clean (10-10) surface of wurtzite ZnO, surface Zn atom (bonded to 3 O, and to Cl of the adsorbate; level with the adsorbate-free surface's top heavy atom) beside intact adsorbed MoO2Cl2, adsorption density 0.75 nm⁻² by PBEsol ΔSCF on r2SCAN+rVV10 geometries (remark: its lab check passed, but had no case like this; partly dissociated, with a bond stretched by over 18%; its calibration, in a metal, may not carry over; at best metastable, as a reacted form is lower) -> Zn 2p3/2 binding energy (referenced to the vacuum level of the adsorbate-free surface, calibrated to one measured line) 1026.90 eV